r2SCAN gives an O atom (bonded to 1 Ga and 2 Zn; 3.45 Å from the defect) at an O vacancy holding two H (charge +2; as one H on metal and a hydroxyl; the missing O was bonded to 1 In, 1 Ga and 1 Zn; nearest metals In at 2.0 Å, Ga at 2.0 Å, Zn at 2.5 Å, Zn at 2.9 Å and Ga at 2.9 Å) in amorphous InGaZnO4 (cooled at 3 K/ps) (remark: such values missed their lab check; a learned potential made the glass) a nuclear quadrupole coupling constant C_Q of ¹⁷O of 3.89 MHz and an electric field gradient asymmetry parameter of 0.34.